Computed values

Within rev-vdW-DF2 with spin-orbit coupling, a 5-layer stack of BN in Ab Bc Ab Ba Ab stacking (sites lettered from the bottom, anions in capitals) (remark: not checked against measurements) is found to have a conduction band minimum relative to the vacuum above (at M) of -1.778 eV, a share of the conduction band minimum on layer 1 from the bottom of 2 %, a share of the conduction band minimum on layer 2 from the bottom of 24 %, a share of the conduction band minimum on layer 3 from the bottom of 33 %, a share of the conduction band minimum on layer 4 from the bottom of 31 % and a share of the conduction band minimum on layer 5 from the bottom of 9 %. Within HSE06 on r²SCAN+rVV10 geometries, a 5-layer stack of WS2 in AbA BcB CbC AcA CaC stacking (site order: bottom to top, uppercase = anion) (remark: not checked against measurements) is found to have a conduction band minimum relative to the vacuum above (at K) of -3.803 eV, a share of the conduction band minimum on layer 1 from the bottom of 0.00 %, a share of the conduction band minimum on layer 2 from the bottom of 0.00 %, a share of the conduction band minimum on layer 3 from the bottom of 0.00 %, a share of the conduction band minimum on layer 4 from the bottom of 100 % and a share of the conduction band minimum on layer 5 from the bottom of 0.00 %. Within HSE06 on r²SCAN+rVV10 geometries, a 5-layer stack of WSe2 in AbA CaC BcB CaC AbA stacking (site order: bottom to top, uppercase = anion) (remark: not checked against measurements) is found to have a conduction band minimum relative to the vacuum above (at 0.56 of the way from Γ to K) of -3.652 eV, a share of the conduction band minimum on layer 1 from the bottom of 6 %, a share of the conduction band minimum on layer 2 from the bottom of 24 %, a share of the conduction band minimum on layer 3 from the bottom of 41 %, a share of the conduction band minimum on layer 4 from the bottom of 24 % and a share of the conduction band minimum on layer 5 from the bottom of 6 %. a 5-layer stack of MoS2 in AbA CaC BcB CaC AbA stacking (site order: bottom to top, uppercase = anion) was studied in rev-vdW-DF2 with spin-orbit coupling (remark: not checked against measurements), where its conduction band minimum relative to the vacuum above (at 0.56 of the way from Γ to K) equals -4.680 eV, its share of the conduction band minimum on layer 1 from the bottom equals 5 %, its share of the conduction band minimum on layer 2 from the bottom equals 23 %, its share of the conduction band minimum on layer 3 from the bottom equals 44 %, its share of the conduction band minimum on layer 4 from the bottom equals 23 % and its share of the conduction band minimum on layer 5 from the bottom equals 5 %.